Computed values

Within PBEsol+D3(BJ), an InBi₃Se₆(100) slab [Cmc2₁, orthorhombic] (slab thickness = 11.5 Å) is found to have a CBM depth below vacuum of 3.54 eV.
a LaLi₂NaP₂(112̄0) slab [P3̄m1, trigonal] (slab thickness = 10.7 Å) was studied in HISS, where its CBM depth below vacuum equals 2.46 eV.